formula, symmetry, system, method, ¹³C isotropic hyperfine parameter a_iso [MHz], "dipolar part of the ¹³C hyperfine interaction, (A∥ − A_iso)/2 [MHz]", Voronoi spin population of the atom [electrons]
4H-SiC, P63mc, "complex formed by a C self-interstitial and an O interstitial, 4H polytype, charge -1, spin 1/2, about Cs symmetry, nucleus: C with 4 Si at 1.84 to 1.91 Å, 2.74 Å from the atom with the most spin, mean of 2 alike", DD-PBE0 on HSE06 geometries, 30.3, 2.71, 0.029